First-principles data

Task: estimate the DFT (r2SCAN) result for VMn2Al3 (P4mm, tetragonal).
Answer: absorption cross section per unit volume of a small sphere in water from 400 to 700 nm 12 μm²/μm³ and absorption cross section per unit volume of a small sphere in water from 700 to 1350 nm 4.6 μm²/μm³

Task: estimate the DFT (r2SCAN) result for UNH (R-3m, rhombohedral).
Answer: absorption cross section per unit volume of a small sphere in water from 400 to 700 nm 8.4 μm²/μm³ and absorption cross section per unit volume of a small sphere in water from 700 to 1350 nm 13 μm²/μm³

Task: estimate the DFT (r2SCAN) result for MgRhTe (F-43m).
Answer: absorption cross section per unit volume of a small sphere in water from 400 to 700 nm 17 μm²/μm³ and absorption cross section per unit volume of a small sphere in water from 700 to 1350 nm 20 μm²/μm³

Q: What does DFT (r2SCAN) give for Sr2Au4InSi3 (P-4m2)?
A: The absorption cross section per unit volume of a small sphere in water from 400 to 700 nm is 22 μm²/μm³ and the absorption cross section per unit volume of a small sphere in water from 700 to 1350 nm is 7.1 μm²/μm³.

Task: estimate the DFT (r2SCAN) result for La2YRh4Ga3 (P-4m2, tetragonal).
Answer: absorption cross section per unit volume of a small sphere in water from 400 to 700 nm 14 μm²/μm³ and absorption cross section per unit volume of a small sphere in water from 700 to 1350 nm 5.5 μm²/μm³

Q: What does DFT (r2SCAN) give for BaAgAu2 (R-3m)?
A: The absorption cross section per unit volume of a small sphere in water from 400 to 700 nm is 24 μm²/μm³ and the absorption cross section per unit volume of a small sphere in water from 700 to 1350 nm is 5.4 μm²/μm³.

Task: estimate the DFT (r2SCAN) result for Ca2Ni2Zn (C2/c, monoclinic).
Answer: absorption cross section per unit volume of a small sphere in water from 400 to 700 nm 21 μm²/μm³ and absorption cross section per unit volume of a small sphere in water from 700 to 1350 nm 5.8 μm²/μm³

Task: estimate the DFT (r2SCAN) result for Pt7AuBi2Sb2 (I4/mmm, tetragonal).
Answer: absorption cross section per unit volume of a small sphere in water from 400 to 700 nm 17 μm²/μm³ and absorption cross section per unit volume of a small sphere in water from 700 to 1350 nm 3.3 μm²/μm³

Q: What does DFT (r2SCAN) give for Pd6Zn5As (Immm, orthorhombic)?
A: The absorption cross section per unit volume of a small sphere in water from 400 to 700 nm is 28 μm²/μm³ and the absorption cross section per unit volume of a small sphere in water from 700 to 1350 nm is 3.5 μm²/μm³.

Task: estimate the DFT (r2SCAN) result for Y3NiZn (Fmmm, orthorhombic).
Answer: absorption cross section per unit volume of a small sphere in water from 400 to 700 nm 20 μm²/μm³ and absorption cross section per unit volume of a small sphere in water from 700 to 1350 nm 5.2 μm²/μm³

Q: What does DFT (r2SCAN) give for PrCu4Al8 (I4/mmm)?
A: The absorption cross section per unit volume of a small sphere in water from 400 to 700 nm is 9.1 μm²/μm³ and the absorption cross section per unit volume of a small sphere in water from 700 to 1350 nm is 3.6 μm²/μm³.

Task: estimate the DFT (r2SCAN) result for VCo6Si (P4/mmm, tetragonal).
Answer: absorption cross section per unit volume of a small sphere in water from 400 to 700 nm 11 μm²/μm³ and absorption cross section per unit volume of a small sphere in water from 700 to 1350 nm 3.0 μm²/μm³

Q: What does DFT (r2SCAN) give for Ca3Cu7Si4 (C2/m)?
A: The absorption cross section per unit volume of a small sphere in water from 400 to 700 nm is 18 μm²/μm³ and the absorption cross section per unit volume of a small sphere in water from 700 to 1350 nm is 6.7 μm²/μm³.

Q: What does DFT (r2SCAN) give for Mg2Hf4CN (P-3m1, trigonal)?
A: The absorption cross section per unit volume of a small sphere in water from 400 to 700 nm is 21 μm²/μm³ and the absorption cross section per unit volume of a small sphere in water from 700 to 1350 nm is 5.5 μm²/μm³.

Task: estimate the r2SCAN+U result for BaW16O42(P2O7)2 (C2/m, monoclinic).
Answer: absorption cross section per unit volume of a small sphere in water from 400 to 700 nm 2.6 μm²/μm³ and absorption cross section per unit volume of a small sphere in water from 700 to 1350 nm 31 μm²/μm³

Q: What does DFT (r2SCAN) give for Sr2Pt3AuGa4 (P-4m2, tetragonal)?
A: The absorption cross section per unit volume of a small sphere in water from 400 to 700 nm is 27 μm²/μm³ and the absorption cross section per unit volume of a small sphere in water from 700 to 1350 nm is 4.7 μm²/μm³.

Task: estimate the DFT (r2SCAN) result for Ti6PdSb2 (P-62m).
Answer: absorption cross section per unit volume of a small sphere in water from 400 to 700 nm 14 μm²/μm³ and absorption cross section per unit volume of a small sphere in water from 700 to 1350 nm 4.3 μm²/μm³

Task: estimate the DFT (r2SCAN) result for CaCu4Sb2 (R-3m, rhombohedral).
Answer: absorption cross section per unit volume of a small sphere in water from 400 to 700 nm 12 μm²/μm³ and absorption cross section per unit volume of a small sphere in water from 700 to 1350 nm 5.3 μm²/μm³

Task: estimate the DFT (r2SCAN) result for HfPd5 (C2/m, monoclinic).
Answer: absorption cross section per unit volume of a small sphere in water from 400 to 700 nm 12 μm²/μm³ and absorption cross section per unit volume of a small sphere in water from 700 to 1350 nm 4.6 μm²/μm³

Q: What does DFT (r2SCAN) give for MgGa12Al6 (R-3, rhombohedral)?
A: The absorption cross section per unit volume of a small sphere in water from 400 to 700 nm is 1.8 μm²/μm³ and the absorption cross section per unit volume of a small sphere in water from 700 to 1350 nm is 0.51 μm²/μm³.

Q: What does DFT (r2SCAN) give for FeNi3 (Pmmm, orthorhombic)?
A: The absorption cross section per unit volume of a small sphere in water from 400 to 700 nm is 12 μm²/μm³ and the absorption cross section per unit volume of a small sphere in water from 700 to 1350 nm is 4.2 μm²/μm³.

Q: What does DFT (r2SCAN) give for LaMnCo2 (R-3m)?
A: The absorption cross section per unit volume of a small sphere in water from 400 to 700 nm is 19 μm²/μm³ and the absorption cross section per unit volume of a small sphere in water from 700 to 1350 nm is 4.9 μm²/μm³.

Task: estimate the DFT (r2SCAN) result for La2Ni2Al (P4/mbm, tetragonal).
Answer: absorption cross section per unit volume of a small sphere in water from 400 to 700 nm 15 μm²/μm³ and absorption cross section per unit volume of a small sphere in water from 700 to 1350 nm 4.9 μm²/μm³

Task: estimate the DFT (r2SCAN) result for Zr6AgAu (Pm-3, cubic).
Answer: absorption cross section per unit volume of a small sphere in water from 400 to 700 nm 16 μm²/μm³ and absorption cross section per unit volume of a small sphere in water from 700 to 1350 nm 3.2 μm²/μm³

Q: What does r2SCAN+rVV10 give for InSn3Se4 (P4/mmm, tetragonal)?
A: The absorption cross section per unit volume of a small sphere in water from 400 to 700 nm is 9.7 μm²/μm³ and the absorption cross section per unit volume of a small sphere in water from 700 to 1350 nm is 3.5 μm²/μm³.

Task: estimate the DFT (r2SCAN) result for lanthanum tungsten nitride (LaWN3) (Amm2, orthorhombic).
Answer: absorption cross section per unit volume of a small sphere in water from 400 to 700 nm 4.2 μm²/μm³ and absorption cross section per unit volume of a small sphere in water from 700 to 1350 nm 2.8 μm²/μm³

Q: What does DFT (r2SCAN) give for Ta4MoC4 (I4/m)?
A: The absorption cross section per unit volume of a small sphere in water from 400 to 700 nm is 13 μm²/μm³ and the absorption cross section per unit volume of a small sphere in water from 700 to 1350 nm is 4.3 μm²/μm³.

Task: estimate the DFT (r2SCAN) result for Ba2Ag3InAl4 (P-4m2, tetragonal).
Answer: absorption cross section per unit volume of a small sphere in water from 400 to 700 nm 22 μm²/μm³ and absorption cross section per unit volume of a small sphere in water from 700 to 1350 nm 5.8 μm²/μm³

Task: estimate the DFT (r2SCAN) result for NbNi4Pt (F-43m, cubic).
Answer: absorption cross section per unit volume of a small sphere in water from 400 to 700 nm 10 μm²/μm³ and absorption cross section per unit volume of a small sphere in water from 700 to 1350 nm 3.1 μm²/μm³

Q: What does DFT (r2SCAN) give for Zr3Pd4P4 (Immm)?
A: The absorption cross section per unit volume of a small sphere in water from 400 to 700 nm is 13 μm²/μm³ and the absorption cross section per unit volume of a small sphere in water from 700 to 1350 nm is 5.2 μm²/μm³.

Task: estimate the r2SCAN+rVV10 result for Sr3SnN (Cmmm, orthorhombic).
Answer: absorption cross section per unit volume of a small sphere in water from 400 to 700 nm 11 μm²/μm³ and absorption cross section per unit volume of a small sphere in water from 700 to 1350 nm 3.0 μm²/μm³

Task: estimate the DFT (r2SCAN) result for Pd5ZnIn2 (Pbam, orthorhombic).
Answer: absorption cross section per unit volume of a small sphere in water from 400 to 700 nm 22 μm²/μm³ and absorption cross section per unit volume of a small sphere in water from 700 to 1350 nm 3.3 μm²/μm³